Calculated properties

Compound, Symmetry, Case, Functional, Result
Y2GaAl5, P4/mmm, spin-orbit: if heavy, r2SCAN, "resistivity at 300 K of a square wire 8 nm wide in r2SCAN, with any correction for spin-orbit coupling 30.8 μΩ cm"
rhombohedral LuPaO4 (lutetium protactinium oxide), R-3m, temperature: 300, r2SCAN, lattice thermal conductivity in its best direction at 300 K by the Boltzmann equation in r2SCAN 7.36 W/(m K); mean lattice thermal conductivity with one isotope of each element at 300 K by the Boltzmann equation in r2SCAN 7.20 W/(m K); share of the heat-carrying phonons' scattering that is by four-phonon collisions at 300 K by the Boltzmann equation in r2SCAN 7.5 %; free path beyond which half of the heat is carried at 300 K by the Boltzmann equation in r2SCAN 18.4 nm; lattice thermal conductivity along a at 300 K by the Boltzmann equation in r2SCAN 7.36 W/(m K); lattice thermal conductivity along b at 300 K by the Boltzmann equation in r2SCAN 7.36 W/(m K)
monoclinic GeRu2Si, P21, "temperature: 600, bands: hse06, carriers: holes, doping: 19", "AMSET without the carriers' screening of phonons (r2SCAN's bands fitted to HSE06's, with spin-orbit coupling)", Seebeck coefficient with 10¹⁹ holes per cm³ at 600 K by AMSET 391 μV/K; peak power factor with holes at 600 K by AMSET 116.0 μW/(cm K²); peak power factor with holes at 600 K by AMSET along the best axis 122.6 μW/(cm K²); ratio of the best axis's peak power factor with holes at 600 K by AMSET to the worst axis's at that doping 1.1; peak figure of merit with holes at 600 K for an assumed lattice 2.11
tetragonal Ag2As2O12SiThZn2(001), I41/acd, -, r2SCAN, surface energy 1.23 J/m2